Q: What does PBEsol give for TiAu4 (space group Pnma) (+1.5% biaxial strain in the (001) plane)?
A: The density of states within about 0.4 eV of the Fermi level is 0.444 states/eV per atom and the mean in-plane stress, positive in tension is 4.018 GPa.

Q: What does MACE-MPA-0+D3(BJ) (machine-learned potential) give for orthorhombic SiSe2 (space group Ibam) (+3% (001) biaxial strain)?
A: The lowest optical phonon at the zone centre (negative if imaginary) is 39.35 cm⁻¹.